Computed values

- Ca2AuBi (Fm-3m), -2.25% biaxial strain in the (001) plane, other dimensions held: PET-OMat-S (machine-learned potential) lowest optical phonon at the zone centre (negative if imaginary) 45.44 cm⁻¹
- Zr₃C₂As (P6₃/mmc), cell parameters taken from Ti₃C₂As: PBEsol phonon-limited resistivity at 300 K 19.7 μΩ cm
- W₃Mo₂C₅ (P-6m2): vdW-DF2 volume 11.1 Å³ per atom
- Li2SrSe2 (P-3m1): HSE06 calculated smallest direct gap 4.089 eV
- lutetium orthoniobate (Pban): r2SCAN formation energy -3.42 eV per atom
- Ga₂Al₂BP₅ (R3m): LDA calculated band gap 0.90 eV
- Cd₄Zn₃S₅Te₂ (R3m), +0.5% (0001) biaxial strain: r2SCAN+rVV10 energy relative to the unstrained cell 0.358 meV/atom, mean in-plane stress, positive in tension 0.467 GPa
- spinel cadmium indium oxide (Fd-3m), -2% (110) biaxial strain: PBEsol energy relative to the unstrained cell 7.266 meV/atom, mean in-plane stress, positive in tension -4.174 GPa
- HfZr2S2Se4 (P3m1), at 1.5 GPa: r2SCAN+D3(BJ) lattice constant a 3.708 Å, lattice constant c 17.74 Å, density 5.826 g/cm³, mean distance to the nearest neighbour 2.615 Å, shortest distance from Zr to its first shell of neighbours 2.552 Å, longest distance from Zr to its first shell of neighbours 2.682 Å
- Sc₄Mn₅RuSn₂ (C2/m): PBEsol volume 15.5 Å³ per atom
- Pt₂AgGa₂ (P-3m1), cell parameters taken from Pt₂ZnGa₂: PBEsol (remark: without LO-TO splitting) highest zone-center phonon 225 cm⁻¹
- GePtO₄ (I4₁md): HSEsol calculated band gap 2.90 eV